DFT results

half-Heusler PtLuSb | optPBE-vdW | calculated E_LUMO − E_HOMO: 0.000 eV
Zn2MgO3, film with its surfaces parallel to the (10-10) planes, ~10 Å thick ({211} of the parent cubic lattice), outermost Zn replaced by Sn | LDA | ionization potential: 5.59 eV